BiSbTe3 (space group P2/m), gold replacing antimony (Au(Sb)), an ordered alloy by r2SCAN+rVV10 => distance from the Au atom to its nearest neighbour, Te (charge -2) 2.65 Å, displacement of the Au atom from the lattice site (charge -2) 1.32 Å